Computed values

intermediate in the gas-phase exchange of ligands between NbCl5 and Al(CH3)3 to give Nb(CH3)Cl4 and Al(CH3)2Cl, singlet, with both the old and the new bonds; PW6B95-D3(BJ)//ωB97X-D3(BJ) (remark: not checked against measurements); H_rel (298 K, separated reactants as zero): -85.1 kJ/mol
α-quartz SiO2 in P3221, As on Si's site next to a vacancy of O, net spin 1 μB at charge +2 and 0 μB at charge +1, in a metastable form at charge +1; DD-r2SCAN (remark: it has rearranged away from the named sites; an unsure charge correction; such values missed their lab check); structural relaxation energy of the q = +2 state from the atomic positions of the q = +1 state: 1.32 eV; SHR in charge state +2, from the geometry of charge state +1: 34; effective harmonic phonon energy of the q = +2 potential energy curve in the +2/+1 configuration coordinate diagram: 32 meV; structural relaxation energy of the q = +1 state from the atomic positions of the q = +2 state: 1.51 eV; SHR in charge state +1, from the geometry of charge state +2: 36; effective harmonic phonon energy of the q = +1 potential energy curve in the +2/+1 configuration coordinate diagram: 35 meV
gas-phase ion-pair formation e⁻ + Si(nBu)Cl2 → SiCl2⁻ + nBu⁺ (rearranged) + e⁻; CCSD(T)//ωB97X-D3(BJ) (remark: not checked against measurements); thermodynamic threshold energy at 0 K: 7.89 eV
the reaction MoO2Br2* + H* → MoO2Br* + HBr* on Mo(110); RPBE//rev-vdW-DF2 (remark: this method puts whole depositions too far uphill); reaction energy relative to isolated adsorbed species, without coadsorbate interactions: 2.17 eV